First-principles data

Cu₂Li₁₄O₉ in P3̄, No. 147 / PBEsol / ΔEf -1.61 eV atom⁻¹